Computed values

gas-phase EI fragmentation pathway PtCl(CO) + e⁻ → [PtCl]⁺ + CO + 2e⁻ | B2GP-PLYP-D3(BJ)//ωB97X-D3(BJ) (remark: not checked against measurements) | thermochemical threshold energy at 0 K: 12.31 eV
gas-phase dissociative electron attachment e⁻ + Et2S2 → CH3CHSSCH2CH3⁻ + H, parent molecule: diethyl disulfide | r2SCAN-D4//ωB97X-D3(BJ) (remark: not checked against measurements) | thermochemical threshold energy at 0 K: 2.21 eV
electron-impact ion-pair formation from gas-phase InF2Br giving InF2⁺ and Br⁻ | B2GP-PLYP-D3(BJ)//ωB97X-D3(BJ) (remark: not checked against measurements) | thermochemical threshold energy at 0 K: 8.92 eV
gas-phase dissociative electron attachment e⁻ + WF5(OEt) → WF4(OEt)⁻ + F | B2GP-PLYP-D3(BJ)//ωB97X-D3(BJ) (remark: not checked against measurements) | thermochemical threshold energy at 0 K: 3.41 eV
gas-phase electron-impact dissociative ionization TiCl2(NH3) + e⁻ → NH3⁺ + TiCl2 + 2e⁻ | PBE0-D3(BJ)//ωB97X-D3(BJ) (remark: not checked against measurements) | thermochemical threshold energy at 0 K: 11.31 eV
the gas-phase dissociative ionization e⁻ + CH3C≡CH → CH2C≡CH + H⁺ + 2 e⁻, parent molecule: propyne | CCSD(T)//ωB97X-D3(BJ) | thermochemical threshold energy at 0 K: 17.49 eV
gas-phase dissociative ionization e⁻ + ZnMe(iBu) → ZnMe⁺ + iBu + 2 e⁻ | r2SCAN-D4//ωB97X-D3(BJ) (remark: not checked against measurements) | thermochemical threshold energy at 0 K: 10.21 eV
gas-phase dissociative electron attachment e⁻ + Ta(SiMe3)F4 → Ta(SiMe3)F3⁻ + F | r2SCAN-D4//ωB97X-D3(BJ) (remark: not checked against measurements) | thermochemical threshold energy at 0 K: 5.24 eV
gas-phase DEA reaction BH(NH2) + e⁻ → B(NH2) + H⁻ | PBE0-D3(BJ)//ωB97X-D3(BJ) (remark: not checked against measurements) | thermochemical threshold energy at 0 K: 2.56 eV
gas-phase dissociative ionization e⁻ + SiH2(OEt)2 → SiH(OEt)2⁺ + H + 2 e⁻ | ωB97M-V//ωB97X-D3(BJ) (remark: not checked against measurements) | thermochemical threshold energy at 0 K: 10.11 eV
gas-phase ion-pair formation e⁻ + Rh(MeCp)(CO)2 → Rh(CO)2⁺ + MeCp⁻ + e⁻ | PBE0-D3(BJ)//ωB97X-D3(BJ) (remark: not checked against measurements; a ground state's spin is unsure) | thermochemical threshold energy at 0 K: 9.95 eV
gas-phase electron–WS2 collision process yielding the WS⁺ fragment ion, a neutral S atom and 2 free electrons | r2SCAN-D4//ωB97X-D3(BJ) (remark: not checked against measurements; a ground state's spin is unsure) | thermochemical threshold energy at 0 K: 12.91 eV